DFT results

Formula & Space group & Case & observed & Theory & Remark & Result \\
\hline
C10H16N2O2 & P-1 & at 1.5 GPa & - & rVV10 & without LO-TO splitting & highest zone-center phonon 3333 cm-1 \\
monoclinic bismuth sulfide (Bi$_{2}$S$_{3}$) & P2$_{1}$/m & - & Bi2S3 (Pnma): band gap 1.3 eV (direct) & GGA-PBEsol & - & computed band gap 1.06 eV \\
tetragonal Ga$_{2}$B$_{3}$N$_{3}$P$_{2}$ & I$\bar{4}$m2 & under 6 GPa pressure & - & GGA-PBEsol & - & volume 9.7 Å³/atom \\
trigonal ordered W$_{0.5}$Mo$_{0.5}$O$_{3}$ & P3m1 & - & - & GGA-PBEsol & - & formation energy -2.07 eV/atom \\